Simulation summary

cubic Ir (Fm-3m), substitutional Mn-Mn pair on Ir sites, 108-site supercell, 4.72 Å apart, on lattice sites 4.72 Å apart, sharing 2 host neighbours, antiparallel moments by DFT-r2SCAN -> change in total relaxation volume on association of the two defects 0.0 Å³, maximum host-atom displacement 0.01 Å, Mn Bader charge 0.99 e, shortest Mn-Ir interatomic distance 2.71 Å, displacement of Mn from the ideal lattice site 0.00 Å
Co (Fm-3m), Mn-O pair (Mn on Co's site and interstitial O), 108-site supercell, 1.94 Å apart, sharing 4 host neighbours, O beside 5 Co by DFT-r2SCAN -> change in total relaxation volume on association of the two defects -0.1 Å³, maximum host-atom displacement 0.19 Å, Mn Bader charge 0.63 e, shortest Mn-Co interatomic distance 2.47 Å, displacement of Mn from the ideal lattice site 0.13 Å, O Bader charge -1.19 e
Mo (Im-3m), C-P pair (interstitial C and P on Mo's site), 108-site supercell, 2.76 Å apart, sharing no host neighbours, C beside 5 Mo by DFT-r2SCAN -> change in total relaxation volume on association of the two defects 2.4 Å³, maximum host-atom displacement 0.36 Å, C Bader charge -1.36 e, shortest C-Mo interatomic distance 1.93 Å, P Bader charge -0.90 e, shortest P-Mo interatomic distance 2.48 Å
cubic Cu (Fm-3m), Ag_Cu + B_i defect complex, 108-site supercell, 2.14 Å apart, sharing 4 host neighbours, B beside 5 Cu by DFT-r2SCAN -> change in total relaxation volume on association of the two defects 0.3 Å³, maximum host-atom displacement 0.32 Å, Ag Bader charge -0.12 e, shortest Ag-Cu interatomic distance 2.55 Å, displacement of Ag from the ideal lattice site 0.13 Å, B Bader charge -0.18 e
Rh (Fm-3m), H-O pair (interstitial H and interstitial O), 108-site supercell, 2.20 Å apart, sharing no host neighbours, H beside 3 Rh, O beside 4 Rh by DFT-r2SCAN -> change in total relaxation volume on association of the two defects 0.5 Å³, maximum host-atom displacement 0.27 Å, H Bader charge -0.09 e, shortest H-Rh interatomic distance 1.73 Å, O Bader charge -0.85 e, shortest O-Rh interatomic distance 1.91 Å
NiSi (Pnma), As-O pair (As on Si's site and O off-centre on a vacant Ni site), MnP type structure, 96-site supercell, 2.89 Å apart, on lattice sites 2.39 Å apart, sharing no host neighbours, O beside 3 Si by DFT-r2SCAN -> change in total relaxation volume on association of the two defects -0.7 Å³, maximum host-atom displacement 0.32 Å, As Bader charge -0.10 e, shortest As-Ni interatomic distance 2.31 Å, displacement of As from the ideal lattice site 0.05 Å, O Bader charge -1.73 e
cubic intermetallic RuAl (Pm-3m), Cu_Ru + N_i defect complex, CsCl type structure, 108-site supercell, 2.18 Å apart, sharing 2 host neighbours, N beside 2 Al and 3 Ru by DFT-r2SCAN -> change in total relaxation volume on association of the two defects 0.5 Å³, maximum host-atom displacement 0.33 Å, Cu Bader charge -0.40 e, shortest Cu-Al interatomic distance 2.62 Å, displacement of Cu from the ideal lattice site 0.04 Å, N Bader charge -1.72 e
tetragonal intermetallic CuAl2 (I4/mcm), Cl-O complex (off-center substitutional Cl at the Al site, interstitial O), θ phase structure, 96-site supercell, 4.26 Å apart, sharing no host neighbours, Cl beside 3 Al, O beside 4 Al by DFT-r2SCAN -> change in total relaxation volume on association of the two defects -0.1 Å³, maximum host-atom displacement 0.49 Å, Cl Bader charge -1.06 e, shortest Cl-Al interatomic distance 2.37 Å, displacement of Cl from the ideal lattice site 1.34 Å, O Bader charge -1.83 e